DFT results

## GaAlNSb in #160
rVV10 results
unit-cell parameter a: 3.206 Å
lattice constant c: 26.50 Å
density: 4.909 g/cm³
average nearest-neighbour interatomic distance: 2.132 Å